Calculated properties

dissociation of adsorbed O2 into 2 O adatoms on Ir(211) at a Cp coverage of 1.6 nm⁻², periodic surface cell of 1.82 square nanometres by harmonic transition-state theory on r2SCAN+rVV10//rev-vdW-DF2 (remark: the same calculation in rev-vdW-DF2 missed its lab check on clean surfaces' barriers; any barrier to entering the layer is left out) => log10 of the reaction probability per collision from the gas (300 °C, if the layer doesn't block it) 0.0